First-principles data

r2SCAN predicts that AsTe₅Ti₄ (space group C2/m, #12) has an occupation n_5s per Te atom of 1.8, an occupied Te 5s band center relative to the Fermi level of -11.32 eV, an occupation n_5p per Te atom of 4.4 and an occupied Te 5p band center relative to the Fermi level of -2.94 eV. r2SCAN gives Hf₄N (space group Pm-3m, #221) an occupation n_5d per Hf atom of 2.9, an occupied Hf 5d band center relative to the Fermi level of -1.66 eV, an occupation n_2p per N atom of 4.1 and an occupied N 2p band center relative to the Fermi level of -4.86 eV. r2SCAN+rVV10 gives Ag₂HgS₃SeSn (space group Cm, #8) an occupation n_4d per Ag atom of 9.8, a centroid of the occupied Ag 4d PDOS (E_VBM = 0) of -3.27 eV, an occupation n_5d per Hg atom of 10, a centroid of the occupied Hg 5d PDOS (E_VBM = 0) of -6.85 eV, an occupation n_5s per Sn atom of 1.2 and a centroid of the occupied Sn 5s PDOS (E_VBM = 0) of -8.83 eV. r2SCAN gives Hf2Zn2Sn (space group Cmmm) an occupation n_5p per Sn atom of 3.1 and an occupied Sn 5p band center relative to the Fermi level of -3.77 eV. r2SCAN gives Ag₄Al₆Sr (space group P-6m2, #187) an occupation n_4d per Ag atom of 9.7, an occupied Ag 4d band center relative to the Fermi level of -6.08 eV, an occupation n_3p per Al atom of 2.4 and an occupied Al 3p band center relative to the Fermi level of -3.63 eV. r2SCAN+rVV10 gives BaAu2As4 (space group Fddd) an occupation n_4p per As atom of 3.6 and a centroid of the occupied As 4p PDOS (E_VBM = 0) of -3.37 eV. r2SCAN gives AlCu₂PtSc₄ (space group R-3m, #166) an occupation n_3d per Sc atom of 1.9, an occupied Sc 3d band center relative to the Fermi level of -2.12 eV, an occupation n_5d per Pt atom of 9.0, an occupied Pt 5d band center relative to the Fermi level of -4.03 eV, an occupation n_3d per Cu atom of 9.7 and an occupied Cu 3d band center relative to the Fermi level of -3.22 eV. r2SCAN predicts that B₄Ca₂Ru₅ (space group Fmmm, #69) has an occupation n_4d per Ru atom of 7.3, an occupied Ru 4d band center relative to the Fermi level of -2.61 eV, an occupation n_2p per B atom of 2.4 and an occupied B 2p band center relative to the Fermi level of -3.51 eV. r2SCAN+rVV10 predicts that CsCuO₂Rb₂ (space group I4/mmm, #139) has an occupation n_2p per O atom of 5.3 and a centroid of the occupied O 2p PDOS (E_VBM = 0) of -2.31 eV. r2SCAN gives Hf4GeSb7 (space group Pm) an occupation n_5s per Sb atom of 1.6, an occupied Sb 5s band center relative to the Fermi level of -9.63 eV, an occupation n_5p per Sb atom of 3.4 and an occupied Sb 5p band center relative to the Fermi level of -3.32 eV. r2SCAN+U predicts that Na2Cu(CO3)(SO4) (space group P21/m) has an occupation n_2p per O atom of 4.9 and a centroid of the occupied O 2p PDOS (E_VBM = 0) of -3.53 eV. r2SCAN gives SrSn(IO3)6 (space group R-3) an occupation n_5s per Sn atom of 0.7, a centroid of the occupied Sn 5s PDOS (E_VBM = 0) of -6.84 eV, an occupation n_5p per Sn atom of 1.0, a centroid of the occupied Sn 5p PDOS (E_VBM = 0) of -4.47 eV, an occupation n_5p per I atom of 2.2 and a centroid of the occupied I 5p PDOS (E_VBM = 0) of -4.73 eV.